{"compound": "In2Te5", "space_group": "I4/m", "method": "GGA-PBEsol", "mean electron mass [m_e]": 0.30}
{"compound": "H4MgCdO4", "space_group": "C2/m", "method": "r2SCAN+D3(BJ)", "mean electron mass [m_e]": 0.38}
{"compound": "Sc2Te3", "space_group": "R-3m", "system": "isolated sheet, 3-layer stack", "method": "PBE+D3(BJ)", "remark": "doubtful: the gap is so narrow that the bands may be inverted", "mean electron mass [m_e]": 0.45}
{"compound": "rhombohedral MoS2", "system": "isolated sheet, 4-layer stack", "method": "optB86b-vdW", "mean electron mass [m_e]": 0.73}
{"compound": "CsKMg2F6", "space_group": "Fm-3m", "method": "mBJ", "mean electron mass [m_e]": 0.55}
{"compound": "CdMg4ZnO6", "space_group": "P1", "method": "GGA-PBEsol", "mean electron mass [m_e]": 0.29}
{"compound": "HfSSe", "space_group": "Cm", "system": "isolated sheet, 2-layer stack", "method": "GGA-PBE", "remark": "doubtful", "mean electron mass [m_e]": 0.40}
{"compound": "ordered Li2Se0.75S0.25", "space_group": "Pm-3m", "method": "GGA-PBEsol", "mean electron mass [m_e]": 0.37}
{"compound": "Sb2S2BrI", "space_group": "Pmn2_1", "method": "PBEsol+D3", "mean electron mass [m_e]": 0.37}
{"compound": "Sn3SSe5", "space_group": "Cm", "method": "PBE+D3(BJ)", "mean electron mass [m_e]": 0.28}
{"compound": "MoSeTe", "space_group": "P-3m1", "system": "isolated sheet, 2-layer stack", "method": "GGA-PBEsol", "mean electron mass [m_e]": 0.60}
{"compound": "Ta2W2O11", "space_group": "R-3m", "method": "LDA", "mean electron mass [m_e]": 0.67}
{"compound": "SnPtS2Se2", "space_group": "Pm", "method": "GLLB-SC", "mean electron mass [m_e]": 0.73}
{"compound": "Cs2PbSnI4Br2", "space_group": "Pmmm", "method": "revPBE+D3(BJ)", "mean electron mass [m_e]": 0.11}
{"compound": "B4P3N", "space_group": "P-43m", "method": "SCAN", "mean electron mass [m_e]": 0.44}
{"compound": "WS2", "space_group": "P6_3/mmc", "method": "PBE+D3(BJ)", "mean electron mass [m_e]": 0.50}
{"compound": "Mg2Cd2Zn3HgTe8", "space_group": "Cm", "method": "GGA-PBE", "mean electron mass [m_e]": 0.08}
{"compound": "BaSrZrTiO6", "space_group": "Pmmm", "method": "GGA-PBE", "mean electron mass [m_e]": 0.64}
{"compound": "Al6As2PSb3", "space_group": "P31m", "method": "r²SCAN", "mean electron mass [m_e]": 0.15}
{"compound": "BiSbI6", "space_group": "R-3", "method": "AM05", "mean electron mass [m_e]": 0.56}
{"compound": "La8O8TeSSe2", "space_group": "C2/m", "method": "LAK", "mean electron mass [m_e]": 0.88}
{"compound": "Ta4Fe4BiSb3", "space_group": "P-43m", "method": "rSCAN", "mean electron mass [m_e]": 0.36}
{"compound": "ordered InSe0.5S0.5", "space_group": "P-3m1", "method": "PBE+D3", "mean electron mass [m_e]": 0.10}
{"compound": "Ru2GeSi", "space_group": "P21", "method": "rSCAN", "remark": "doubtful: the gap is so narrow that the bands may be inverted", "mean electron mass [m_e]": 1.10}